Simulation summary

## La2ZrAg (P4/mmm)
r²SCAN results
plasma frequency: 3.41 eV
rms Fermi velocity: 3.73 ×10⁵ m/s
resistivity times mean free path: 16.9 ×10⁻¹⁶ Ω m²
lowest plasma frequency: 3.09 eV
highest plasma frequency: 3.56 eV
resistivity times mean free path along best axis: 15.2 ×10⁻¹⁶ Ω m²

## Ni4RuAl5 (No. 123)
r²SCAN results
permittivity at 633 nm (ε1): -0.44
permittivity at 633 nm (ε2): 10

## La6OsI10 (No. 2)
r2SCAN+rVV10 results
electrons per atom (filled shells, La 5d): 2.0
band centre from the valence band top (filled shells, La 5d): -2.92 eV
electrons per atom (filled shells, La 4f): 0.2
band centre from the valence band top (filled shells, La 4f): -2.55 eV
electrons per atom (filled shells, Os 5d): 6.8
band centre from the valence band top (filled shells, Os 5d): -2.16 eV

## ScTi2ZnC (No. 123)
r²SCAN results
mean interband ε2 from 800 to 2500 nm: 18

## ordered TiPdIn0.5Ga0.5 (No. 187)
r²SCAN results
volume: 16.4 Å³ per atom

## V2Pd5Pt (No. 55)
r²SCAN results
volume: 14.6 Å³ per atom

## K2CdSn (No. 63)
r2SCAN shifted to the HSE06 gap results
refractive index at 589 nm (along a): 2.47
refractive index at 589 nm (along b): 5.11
refractive index at 589 nm (along c): 4.46

## Tl2YBiSe4 (P2/m)
r2SCAN+rVV10 results
mean Bader charge (Tl): 0.56 e
mean Bader charge (Y): 1.95 e
mean Bader charge (Bi): 1.17 e
mean Bader charge (Se): -1.06 e